First-principles data

Within r2SCAN, K3NaCu2F9 (P-3m1) is found to have a volume of 13.3 A^3/atom.
Within r2SCAN+rVV10, Ag2Te2Se (C2/m) is found to have an elastic constant C11 of 64.3 GPa, an elastic constant C12 of 54.3 GPa, an elastic constant C13 of 58.0 GPa, an elastic constant C22 of 60.9 GPa, an elastic constant C23 of 55.7 GPa and an elastic constant C33 of 103 GPa.
C18H9Cl2N3O3 (P-1) was studied in HSE06, where its calculated minimum direct energy gap equals 3.98 eV and its bandgap calculated with spin–orbit coupling (SOC) equals 3.92 eV.
Within r2SCAN+rVV10, BaAtF (P4/nmm) is found to have an EFG V_zz (F) of -1.04 ×10²¹ V/m² and a η_Q(F) of 0.00.